Calculated properties

Co<sub>3</sub>Pt<sub>2</sub>Re<sub>3</sub> (No. 187)
functional: LDA
density of states within about 0.2 eV of the Fermi level: 1.041 states/eV per atom
spin polarisation near the Fermi level: -23.51 %
largest spin moment on one atom: 0.697 μB

vanadium pentoxide (No. 139)
functional: LDA
density of states within about 0.2 eV of the Fermi level: 0.295 states/eV per atom

As<sub>2</sub>In<sub>3</sub>N (No. 156)
functional: r²SCAN
density of states within about 0.2 eV of the Fermi level: 0.106 states/eV per atom

cobalt monosilicide (No. 225)
functional: r²SCAN
density of states within about 0.2 eV of the Fermi level: 0.651 states/eV per atom

DyY (No. 187)
functional: SCAN
density of states within about 0.2 eV of the Fermi level: 2.240 states/eV per atom
mean Fermi velocity: 1.482 10⁵ m/s
spin polarisation near the Fermi level: -34.03 %
largest spin moment on one atom: 5.066 μB

CuNiRh (No. 156), using the CoNiCu cell parameters
functional: vdW-DF2
density of states within about 0.2 eV of the Fermi level: 1.133 states/eV per atom
mean Fermi velocity: 3.062 10⁵ m/s
spin polarisation near the Fermi level: -31.95 %
largest spin moment on one atom: 0.595 μB

Co<sub>2</sub>Pd (No. 71)
functional: WC
density of states within about 0.2 eV of the Fermi level: 1.101 states/eV per atom
mean Fermi velocity: 2.898 10⁵ m/s
spin polarisation near the Fermi level: -75.50 %
largest spin moment on one atom: 1.784 μB

N<sub>2</sub>NbZr (No. 123), (001) biaxial strain, ε = -3%
functional: PBEsol
density of states within about 0.2 eV of the Fermi level: 0.379 states/eV per atom
mean Fermi velocity: 9.243 10⁵ m/s
energy relative to the unstrained cell: 51.77 meV/atom
mean in-plane stress, positive in tension: -26.56 GPa

TaPF (Cmmm)
functional: PBEsol
density of states within about 0.2 eV of the Fermi level: 0.414 states/eV per atom

C<sub>2</sub>TaZr (No. 166), -2% uniaxial deformation along [0001]
functional: PBE
density of states within about 0.2 eV of the Fermi level: 0.271 states/eV per atom
mean Fermi velocity: 7.326 10⁵ m/s

TiHfSiGe (Pmmm), on the lattice of TiNbSiGe
functional: PBEsol
density of states within about 0.2 eV of the Fermi level: 0.544 states/eV per atom

CrGe<sub>2</sub>Lu (No. 63)
functional: PBEsol
density of states within about 0.2 eV of the Fermi level: 0.729 states/eV per atom
spin polarisation near the Fermi level: 9.34 %
largest spin moment on one atom: 1.669 μB

cubic perovskite BaMoO<sub>3</sub> (No. 221)
functional: LDA
density of states within about 0.2 eV of the Fermi level: 0.384 states/eV per atom
shear modulus (Hill average): 114.2 GPa
Young's modulus (Hill average): 291.5 GPa
elastic constant C11: 406.4 GPa
elastic constant C12: 122.5 GPa
elastic constant C44: 98.73 GPa
experiment: shear modulus = 94 GPa (cubic perovskite)

TaMoSe3Te, sheet, +2% biaxial strain in its plane
functional: WC
density of states within about 0.2 eV of the Fermi level: 0.527 states/eV per atom

FGa<sub>2</sub>Sb (No. 166)
functional: PBEsol
density of states within about 0.2 eV of the Fermi level: 0.201 states/eV per atom
mean Fermi velocity: 8.690 10⁵ m/s

barium iron tantalate (No. 123)
functional: revPBE
remark: not the ground state
density of states within about 0.2 eV of the Fermi level: 0.229 states/eV per atom
spin polarisation near the Fermi level: -52.42 %
largest spin moment on one atom: 3.520 μB